hydrogen interstitial (H_i) in amorphous Ga<sub>2</sub>O<sub>3</sub>, model 5 (180 atoms/cell) | HSE06 (relaxed in HSE06) + transition-state theory with r2SCAN prefactors (remark: a learned potential made the glass; the activation energy is too high, to judge by measurements) | base-10 logarithm of the defect diffusivity in cm²/s at 100 °C, Fermi energy at the conduction band edge, with trapping at charge -1: -25.4 | base-10 logarithm of the defect diffusivity in cm²/s at 200 °C, Fermi energy at the conduction band edge, with trapping at charge -1: -20.1 | base-10 logarithm of the defect diffusivity in cm²/s at 300 °C, Fermi energy at the conduction band edge, with trapping at charge -1: -16.7 | base-10 logarithm of the defect diffusivity in cm²/s at 400 °C, Fermi energy at the conduction band edge, with trapping at charge -1: -14.3